Formula, System, Theory, Remark, avg. bond length (stretching bonds) [Å]
a-SiO2 (4.1 OH/nm²), "band of the C-C stretch of CH bonded to two C and Hf (2 modes per cell) at the reacting site after the step O-H* + (O)2Hf(C5H5)(NMe2)* → (O)3Hf(C5H5)* + HNMe2 (earlier: HfCp(NMe2)3 binds at O-H and loses NMe2 as HNMe2, then the grafted group loses NMe2 as HNMe2 to another O-H), 1.5 nm² supercell", GGA-PBEsol, "one small patch, and a learned potential made the glass; the product may have lower forms", 1.419